1. CsCaPmCl6 (cesium calcium promethium chloride) (P-31c): r2SCAN+rVV10 formation enthalpy -2.65 eV atom⁻¹
2. K2SrNpTe4 (potassium strontium neptunium telluride) (P2/m): r2SCAN+rVV10 formation enthalpy -1.44 eV atom⁻¹
3. RbNaPbO3 (rubidium sodium lead oxide) (C2/c): r²SCAN formation enthalpy -1.39 eV atom⁻¹
4. intermetallic Y4GaSn (C2/c): r²SCAN formation enthalpy -0.57 eV atom⁻¹
5. ErCo3Si2 (Imma): r²SCAN formation enthalpy -0.63 eV atom⁻¹
6. KTlTe (potassium thallium telluride) (Pnma): r2SCAN+rVV10 formation enthalpy -0.77 eV atom⁻¹
7. Rb4Cd3Cl10 (I4/mmm): r2SCAN+rVV10 formation enthalpy -1.87 eV atom⁻¹
8. Cs2K5O2Br3 (I4/mmm): r2SCAN+rVV10 formation enthalpy -1.63 eV atom⁻¹
9. TlFeCrS3 (thallium iron chromium sulfide) (P21/m): r²SCAN formation enthalpy -0.74 eV atom⁻¹
10. K2UBr4F2 (C2/m): r2SCAN+U formation enthalpy -2.43 eV atom⁻¹
11. intermetallic Ba3Zn2Sn7 (Cmmm): r²SCAN formation enthalpy -0.45 eV atom⁻¹
12. intermetallic NiPt2Ag (P4/mmm): r²SCAN formation enthalpy -0.08 eV atom⁻¹
13. intermetallic WNiRhIr (I-4m2): r²SCAN formation enthalpy -0.23 eV atom⁻¹
14. Rb2LaNdS4 (rubidium lanthanum neodymium sulfide) (P2/m): r2SCAN+rVV10 formation enthalpy -2.16 eV atom⁻¹
15. intermetallic La2Ni2Zn15 (R-3m): r²SCAN formation enthalpy -0.28 eV atom⁻¹
16. SrCa2BN3 (P4/mmm): r²SCAN formation enthalpy -1.17 eV atom⁻¹